DFT results

MACE-MPA-0 (machine-learned potential) run on orthorhombic Co1 Nb1 Pt1 Ru1 (space group Pmmm, orthorhombic) finished: heat of formation = -0.35 eV atom⁻¹